Simulation summary

According to DFT (r2SCAN), CsK2O8P2Sc in P-3m1 ([11-20] axis strained uniaxially by +1.2%) has a lattice constant a of 5.515 Å, a lattice constant c of 7.817 Å, a density of 3.572 g/cm³, a mean distance to the nearest neighbour of 1.862 Å, a shortest distance from Sc to its first shell of neighbours of 2.091 Å and a longest distance from Sc to its first shell of neighbours of 2.109 Å. In the lab, unstrained CsK2O8P2Sc (glaserite type, P-3m1) shows a = 5.484, c = 7.916 Å.

At the DFT (r2SCAN) level, AgGaSnO4 in I-4 shows an electron effective mass of 0.31 m_e.